{"formula": "silanol-terminated SiO₂ (α-cristobalite, (101) face) with 4.9 single ≡Si–OH sites per nm²", "case": "N atom (in C7H15N2, which has no bond to the surface; bonded to H and 2 C; donating an H bond to O; one of 2 alike) of reacted N,N'-dimethyl-2,4-pentanediimine (enamine) (turned into C7H15N2 (with H from the slab, with no bond to the surface)), coverage 0.61 per nm²", "xc": "HSE06 ΔSCF on r2SCAN+rVV10 geometries", "remark": "not checked against measurements; other products may be lower", "core-level N 1s binding-energy shift (relative to N bonded to H and 2 C in gaseous Hnacnac) [eV]": 0.80}